DFT results

AgInTeSe in I212121, (110) surface, ending in AgInSe2 over AgInTe2, from the bulk band edges
functional: HSE06
ionisation energy: 5.8 eV

monoclinic ZrO2, F–Sr defect pair (F_{O}–Sr_{Zr})
functional: r²SCAN
remark: the host may rearrange around F_O–Sr_Zr(+1)
metastable E(+/0) - E_VBM: 0.30 eV

AgInTe1.8Se0.2 in I-42d, random alloy
functional: HSE06
calculated bowing constant of the band gap: 0.38 eV

MgGeN2 in #8, C replacing N, 2a site at x = 0.2, y = 0, z = 0.09, in equilibrium with the competing phases the host would decompose into
functional: r²SCAN with HSE06 band edges
formation energy for E_F in the middle of the band gap: 3.00 eV

HfAl2Ge in I4/mmm, (101) surface, ending in half a plane of Ge over Al
functional: r²SCAN
displacement of surface germanium atoms away from the middle of the slab: -0.25 Å

AuAlTe2 in #72, Mg replacing Al, growth conditions most conducive to defect formation
functional: r²SCAN+rVV10 with HSE06 band edges
formation energy at the VBM for charge state 0: 1.26 eV
formation energy at the VBM for charge state -1: 1.31 eV

(101)-oriented AgTa2F12 surface in #2, outermost layer 2 F, subsurface F
functional: r²SCAN+rVV10
surface energy σ: 0.2 J/m²

(110)-oriented Ga2TeSe2 surface in #109, outermost layer a half layer of Se, subsurface Ga, from the bulk band edges
functional: r²SCAN+rVV10
E_vac − E_CBM: 3.6 eV

AgCd2GaS4 in #31, vacancy on the S sublattice, 4b site (0.23, 0.67, 0.61)
functional: HSE06
remark: further charges may be stable
E(2+/0) - E_VBM: 1.19 eV
E_CBM - E(2+/0): 1.03 eV

MgHgSe2 in R3m, (01-18) surface, ending in HgSe (out of MgHgSe2) over MgHgSe2, from the bulk band edges
functional: HSE06
ionisation energy: 6.3 eV

(001)-oriented AgCuHgSiSe4 surface in #82, outermost layer Ag (out of AgCu), subsurface 2 Se and, on the other side, outermost layer Cu (out of AgCu), subsurface 2 Se
functional: r²SCAN
surface energy averaged over both terminations: 0.26 J/m²
directionally averaged mean tensile surface stress f: 0.3 N/m

DyCr2Si2 in I4/mmm, (001) surface, ending in Dy over Si
functional: r²SCAN
vacuum work function: 2.8 eV